Crystal & Case & Theory & Effective coordination number of Ba & Mean bond length of Ba [Å] & Effective coordination number of Zr & Mean bond length of Zr [Å] & Effective coordination number of O & Mean bond length of O [Å] \\
\hline
Pca2₁ ZrO$_{2}$ with 3.12% Ba on cation sites, compensated by vacancies on 1.56% of O sites & epitaxially strained to the (111) plane of the polar phase at -3% biaxial strain, in its own lowest-energy orientation, single Zr$_{31}$BaO$_{63}$ SQS & r²SCAN+rVV10 & 6.8 & 2.576 & 6.6 & 2.123 & 3.3 & 2.123 \\